Simulation summary

In4Ga2Se5S in P3m1, +1.2% uniaxial strain along [1-100] / r²SCAN+D3(BJ) / hole mass (harmonic mean over directions): 0.250 m_e / energy relative to the unstrained cell: 0.815 meV/atom / uniaxial stress, positive in tension: 0.832 GPa
Ge4SSe2Te in P4mm / r2SCAN meta-GGA (remark: doubtful: the gap is so narrow that the bands may be inverted) / hole mass (harmonic mean over directions): 0.094 m_e
monoclinic C2H4O2SSe in Pc, #7, at 4.5 GPa / TM / hole mass (harmonic mean over directions): 1.224 m_e
PbZrSi2O7 in C2, on the lattice of CaZrSi2O7 / MS2 (remark: doubtful) / hole mass (harmonic mean over directions): 1.875 m_e